Crystal & Space group & observed & Method & Result \\
\hline
Ti$_2$CuAl & P4/mmm & - & PET-OMat-S (machine-learned potential) & energy of formation -0.2 eV/atom \\
rock-salt calcium sulfide & - & a = 5.69 Å (cubic), density 2.59 g/cm³ (oldhamite, cubic) & PBEsol & lattice constant a 5.632 Å; density 2.683 g/cm³; mean distance to the nearest neighbour 2.816 Å; shortest distance from Ca to its first shell of neighbours 2.816 Å; longest distance from Ca to its first shell of neighbours 2.816 Å \\
rock-salt lithium chloride & Fm$\bar{3}$m & - & PBEsol & mean electron mass 0.46 m_e \\
Nb$_2$ZrTiN$_4$ & P4mm & - & WC & density of states within about 0.2 eV of the Fermi level 0.431 states/eV per atom \\
RuIrCuAl & P4mm & - & PBEsol & lowest optical phonon at the zone centre (negative if imaginary) 154.1 cm⁻¹ \\
AlBN$_2$ & R3m & - & PET-OMat-S (machine-learned potential) & volume 8 Å³/atom \\
NbMoN$_2$ & Pmm2 & - & PET-OMat-S (machine-learned potential) & energy of formation -0.8 eV/atom \\
HfZr$_2$C$_3$ & I4/mmm & - & PBEsol & density 8.745 g/cm³; mean distance to the nearest neighbour 2.314 Å; lattice constant a 3.288 Å; lattice constant c 13.95 Å; mean distance from the Zr site to its 6 nearest neighbours 2.327 Å \\